DFT results

| Formula | System | Method | Remark | Harmonic normal-mode frequency [cm^-1] | Harmonic wavenumber with deuterium substituted for hydrogen [cm^-1] |
|---|---|---|---|---|---|
| OH-terminated α-cristobalite SiO₂(101) with 4.9 single Si-OH groups per nm² | band of the O-H stretch of hydrogen-bonded OH bonded to Si (one mode per cell) at the reacting site after the step O-H* + Hf(OEt)4 → O-Hf(OEt)3* + EtOH, 1.6 nm² cell | r²SCAN+rVV10 | such values missed their lab check in r2SCAN+rVV10; the product may have lower forms | 3079 | 2252 |